Q: What does DFT (LDA) give for the (001) surface of CdO (Fm-3m) (11.7 Å film)?
A: The surface energy is 0.95 J/m².
In experiments on CdO (Fm-3m), the mean surface energy is 0.5 J/m² (rough surface enthalpy from heat of dissolution of powder, heat of solution calorimetry).

Task: estimate the DFT-PBEsol result for the (11-20) surface of CuPt-ordered In2PAs (R3m) (6.3 Å film).
Answer: surface energy 0.64 J/m²

Task: estimate the vdW-DF-C09 result for the (0001) surface of hcp Ni (P63/mmc) (4.0 Å film) (remark: doubtful: it includes the strain energy of another functional's geometry).
Answer: surface energy 2.77 J/m²
Experiment gives Ni (phase not stated) a mean surface energy of 1.81 J/m² (at melting point).

Q: What does EAM (force field) give for a (110)-oriented Ag$_{2}$NiPd surface (Pmmm, No. 47) (6.9 Å thick film)?
A: The surface energy is 1.16 J/m².